{"formula": "WTaN2", "sg": "P-3m1", "xc": "DFT (r2SCAN)", "density [g/cc]": 15.61, "⟨dNN⟩ [Å]": 2.206, "a [Å]": 2.874, "lattice parameter c [Å]": 17.52, "average nearest-neighbor distance at the 6-coordinate W site [Å]": 2.196}
{"formula": "Ag3Rh3Ni6Al4", "sg": "Cm", "xc": "DFT (PBEsol)", "density [g/cc]": 8.790, "⟨dNN⟩ [Å]": 2.489, "a [Å]": 10.31, "b-axis length [Å]": 7.705, "lattice parameter c [Å]": 6.984, "conventional-cell β [degrees]": 131.9}
{"formula": "Cu2GaAlTe2Se2", "sg": "C2", "xc": "DFT (r2SCAN)", "density [g/cc]": 5.396, "⟨dNN⟩ [Å]": 2.473, "a [Å]": 8.248, "b-axis length [Å]": 11.52, "lattice parameter c [Å]": 5.827, "conventional-cell β [degrees]": 134.9}
{"formula": "Zn2Mg2SSe2Te", "sg": "Amm2", "xc": "hybrid DFT (HSE06)", "density [g/cc]": 4.071, "⟨dNN⟩ [Å]": 2.482, "a [Å]": 4.153, "b-axis length [Å]": 8.305, "lattice parameter c [Å]": 11.75, "average nearest-neighbor distance at the 4-coordinate Mg site [Å]": 2.583}